Simulation summary

AgIrTi4 (space group P4/mmm, no. 123) was studied in HSE06 (remark: without LO-TO splitting), where its top optical phonon equals 369 cm-1. PbS6Sn5 (space group C2/m, no. 12) was studied in LDA (remark: without LO-TO splitting), where its top optical phonon equals 229 cm-1.